* HF2⁻-induced rupture of the Si–C bond of Si(OH)3-CH(SiH3)2 (a molecular model of SiC or SiCO) in aqueous media, 1 M etchant, 3 more waters treated explicitly, associative channel: r²SCAN-D4/SMD//B3LYP-D4 (remark: this method missed its lab check; the change with temperature is unreliable) log₁₀(k_TST/s⁻¹) per bond (80 °C, [etchant] = 1 M) -4.2
* pair of neutral Li and Tl atoms in vacuum, lowest state found, a positive value means Tl is the positive end of the dipole: scalar-relativistic r²SCAN μ(R = 1.5 Å) -2.15 D, μ(R = 1.6 Å) -2.22 D, μ(R = 1.8 Å) -2.48 D, μ(R = 2 Å) -2.49 D, μ(R = 2.2 Å) -3.01 D, μ(R = 2.4 Å) -3.33 D